Computed values

When an O atom (bonded to 1 In, 2 Ga and 1 Zn; 3.26 Å from the defect) at an O vacancy (charge +2; the missing O was bonded to 2 In, 1 Ga and 1 Zn; nearest metals In at 2.4 Å, In at 2.5 Å, Ga at 2.6 Å, Zn at 2.9 Å and Zn at 3.0 Å) in amorphous In-Ga-Zn oxide (In:Ga:Zn = 3:2:1) is calculated with LAK on r2SCAN geometries (remark: such values missed their lab check; a learned potential made the glass), the C_Q(¹⁷O) is 2.08 MHz.
We ran HSE06 ΔSCF on r2SCAN geometries on a metal with a share of the trapped electrons at interstitial H (charge -1; with two electrons trapped on metals) in In-Ga-Zn oxide (amorphous, 10:1:1 metal atomic ratio) (remark: not checked against measurements; a learned potential made the glass; most sites may ionize in a larger cell; some sites aren't minima in HSE06; most sites include a lasting rearrangement of the glass; most sites are probably less stable than at charge +1) and found that its 1σ spread of the In 3d core-level binding-energy shift over 43 sites where that atom is In is 0.24 eV.